Calculated properties

LAK on r2SCAN geometries run on ZnSe:Na (F-43m, N_Na = 3.4×10²⁰ cm⁻³, 1.56% of Zn sites), periodic charge-neutral doping, pristine r2SCAN lattice constants, SOC not included (remark: the same calculation in HSE06 missed its lab check) finished: calculated hole-induced band gap change in the pristine host (jellium model, equal carrier density) = 0.006 eV, blue shift of the absorption edge of the undoped host at the same hole concentration in jellium = 0.185 eV, Drude effective mass of the pure host with as many valence-band holes on a homogeneous negative background = 0.704 m0, unscreened plasma energy of the undoped host at the same hole concentration with a jellium background = 0.820 eV
HSE06 on r2SCAN geometries run on InAlP2 (P-4m2) containing 1.4×10²¹ Si atoms/cm³ in place of 12.5% of the Al atoms, periodically doped ordered alloy, neutral impurities, r2SCAN cell parameters from before doping, excluding SOC (remark: this method missed its lab check) finished: calculated Δ(EC − EV) of the pristine host with the same density n of jellium-compensated electrons = -0.070 eV
TASK on r2SCAN geometries run on F-43m phase of SiGe with V-for-Ge substitution at 6.25% of the Ge positions (doping level 1.5×10²¹ cm⁻³), periodically doped ordered alloy, neutral impurities, r2SCAN cell parameters from before doping, excluding SOC (remark: the same calculation in HSE06 missed its lab check) finished: calculated hole-induced band gap change in the pristine host (jellium model, equal carrier density) = 0.035 eV, Drude effective mass of the pure host with as many valence-band holes on a homogeneous negative background = 0.322 m0, unscreened plasma energy of the undoped host at the same hole concentration with a jellium background = 2.50 eV
HSE06 on r2SCAN geometries run on MgZnO2 (Pmc2₁) with 6.25% Si substitution for Mg (1.3×10²¹ cm⁻³), periodically doped ordered alloy, neutral impurities, r2SCAN cell parameters from before doping, excluding SOC (remark: this method missed its lab check) finished: calculated Δ(EC − EV) of the pristine host with the same density n of jellium-compensated electrons = -0.300 eV, increase in the optical gap ΔEg,opt (undoped host, equal electron density in jellium) = 1.419 eV, optical effective mass for the same electron doping modelled by a uniform neutralising background instead of dopants = 0.548 m0, unscreened free-carrier plasma energy of the undoped crystal with as many electrons and a uniform neutralising background = 2.58 eV